Calculated properties

## gaseous HNiPr2, name: diisopropylamine
G0W0@ωB97X-D3(BJ)//ωB97X-D3(BJ) results
electron binding energy of occupied level 13, numbered downward from the highest with degenerate levels taken together: 18.8 eV
electron binding energy of occupied level 14, numbered downward from the highest with degenerate levels taken together: 19.6 eV

## gaseous GeClI2, name: chlorodiiodogermyl radical
G0W0@ωB97X-D3(BJ)//ωB97X-D3(BJ) results
remark: not checked against measurements
electron binding energy of occupied level 13, numbered downward from the highest with degenerate levels taken together: 16.6 eV
electron binding energy of occupied level 14, numbered downward from the highest with degenerate levels taken together: 17.1 eV
electron binding energy of occupied level 15, numbered downward from the highest with degenerate levels taken together: 21.4 eV
electron binding energy of occupied level 16, numbered downward from the highest with degenerate levels taken together: 22.0 eV
electron binding energy of occupied level 17, numbered downward from the highest with degenerate levels taken together: 25.3 eV